First-principles data

- InF3(01-12), reaction In(hfac)2* + F* + Hhfac(g) → In(hfac)3* + HF(g) at a top In atom (originally bonded to 6 F), 1.17 nm² cell: HSE06-D3(BJ)//r²SCAN+rVV10 (remark: not checked against measurements; a state may be metastable; crowded by its periodic images) reaction energy of the ligand's uptake 0.72 eV
- Pca2₁ HfO2 with 3.12% Mg on cation sites, compensated by vacancies on 1.56% of O sites, (111) film with εxx = εyy = +1% in the film plane, one Hf31MgO63 SQS supercell, homogeneous reversal, former spacer layers carrying the polarization afterwards and former polar layers acting as spacers: HSE06 on r²SCAN+rVV10 geometries (remark: another path to the same state is lower) calculated band gap (at the transition state) 5.7 eV
- sublimation Cu2(C12H30N5Si2)2(s) → Cu2(C12H30N5Si2)2(g) (C12H30N5Si2 has SMILES CN(C)C(=N[Si](C)(C)C)N=C([N-][Si](C)(C)C)N(C)C), molecular solid, C2/c, 2 f.u. per primitive cell: r²SCAN+rVV10//rev-vdW-DF2 (remark: the same calculation in rev-vdW-DF2 missed its lab check on differences between like compounds) static sublimation energy (no vibrations) 186.2 kJ/mol, sublimation enthalpy at 298 K (estimated as the static energy minus 2RT) 181.2 kJ/mol
- thermal NiSi ALD on NiSi(111) (Ni/Si termination) with the amidinate precursor Ni(Me-amd)2 dosed before the co-reactant Si3H8, doses: 10 Pa for 2 s then 100 Pa for 10 s, with 5 s purges, Me-amd: N,N'-dimethylacetamidinate: a mean-field microkinetic model on RPBE//rev-vdW-DF2 (worse than guessing on published processes) (remark: this model missed its lab check; growth from the precursor alone may be false; the precursor already loosens a ligand as it lands; the model has no sink for the precursor's carbon, so any that stays limits growth; saturation is unsure, as dense layers rebuild the surface; self-limited growth, off the film's composition; the amount may depend on the film's assumed reach) net Ni growth per cycle (300 °C) 19 atoms/nm², net Si growth per cycle (300 °C) 9.6 atoms/nm²
- amorphous In-Ga-Zn oxide (In:Ga:Zn = 1:1:4), O atom (neighbours Ga at 1.89 Å (which has 4 O), Zn at 2.03 Å (4 O), Ga at 2.15 Å (5 O), In at 2.17 Å (5 O)), defect-free, quenched sample 3, 1 eV broadening, energy scale calibrated to ZnO's measured peak: r²SCAN with half a core hole (remark: such values missed their lab check; a learned potential made the glass) onset of the O K-edge absorption (where the cross-section reaches 0.25 Mb) 532.19 eV, centroid of the O K-edge absorption (over 528 to 548 eV) 539.00 eV, peak energy of the O K-edge absorption (1st of 4 peaks) 534.6 eV, peak energy of the O K-edge absorption (2nd of 4 peaks) 536.4 eV, peak energy of the O K-edge absorption (3rd of 4 peaks) 539.8 eV, peak energy of the O K-edge absorption (4th of 4 peaks) 543.8 eV
- acetylacetone (enol) adsorbed on β-Si3N4(0001) with 6.0 OH and 6.0 NH per nm², coverage 0.67 per nm², intact: r²SCAN+rVV10 (remark: the surface is metastable, as it has a lower form) deformation energy of the surface 0.20 eV, deformation energy of the adsorbate 0.05 eV, interaction energy of the deformed adsorbate and surface -1.05 eV, nonlocal dispersion term of the adsorption energy -0.32 eV
- TaN in P-62m, no. 189, chlorine interstitial defect, most stable configuration, Cl chemical potential from HCl (reactant) and H2 (product): PBEsol on rescaled r²SCAN geometries (remark: not checked against measurements; the small cell strains the interstitial, raising its energy) solution energy (without zero-point energy) 7.32 eV, solution energy (with zero-point energy from r2SCAN) 7.34 eV
- rutile-phase TiO2 containing 2 Bi in place of Ti and 1 vacant O site per 16 formula units, lowest-energy ordering found, stress-free Cm structure, ideal rutile setting with a ≤ b, clamped single-domain response at 0 K: DFT-LDA (remark: the same calculation in r2SCAN+rVV10 missed its lab check; the rutile cell can't hold a distortion that may lower it; the cell is polar, so this may be a frozen ferroelectric's response; undoped rutile TiO2 comes out much too soft) lowest principal static permittivity 93.3, middle principal static permittivity 147, highest principal static permittivity 329